Calculated properties

Calculations on Cs3KP2O6F2 (space group Pmn21) with r2SCAN yield an energy of formation of -2.64 eV per atom.
With rev-vdW-DF2, we obtain for SiMoN2H4 (space group Amm2, No. 38) an energy of formation of 0.06 eV per atom.
Calculations on CoNiSi4 (space group C2/m) with PBEsol yield an energy of formation of -0.56 eV per atom.
Calculations on Pt3NiSi4 (space group Pmc2_1, No. 26) with MACE-MPA-0 (machine-learned potential) yield an energy of formation of -0.64 eV per atom.
Calculations on a sheet of SnGeS2TeSe with r2SCAN (remark: doubtful: it includes the strain energy of another functional's geometry) yield an energy of formation of -0.21 eV per atom.
With r2SCAN, we obtain for Cd3Hg2Se2Te3 (space group R3m, No. 160) an energy of formation of -0.44 eV per atom.
Calculations on Sn2SiGe3 (space group Cmc2_1, No. 36) with PW91 (remark: doubtful: it includes the strain energy of another functional's geometry) yield an energy of formation of 0.05 eV per atom.
Calculations on GaAlAsSb (space group R3m) with PBEsol+D3(BJ) (remark: doubtful: it includes the strain energy of another functional's geometry) yield an energy of formation of -0.12 eV per atom.